Simulation summary

DFT-PBEsol predicts that Si-site Zn (next to 3 Co, 4 Hf, 1 Nb and 1 Si) in monoclinic HfNbCoSi2 (space group C2/m) (1 in 12) has a density of states within about 0.4 eV of the Fermi level of 0.621 states/eV per atom.
r²SCAN+SOC predicts that a sheet of Hf2TaSe6 (space group C2/m) (2 layers) has a density of states within about 0.2 eV of the Fermi level of 0.317 states/eV per atom.
DFT-PBEsol gives C-site O in tetragonal YCoC (space group P42/mmc) (1 in 8) a substitution energy of -4.34 eV.
DFT (LDA) predicts that the (11-20) surface of hexagonal V4C2PS (space group P-6m2) (7.6 Å film) has a work function of 5.30 eV.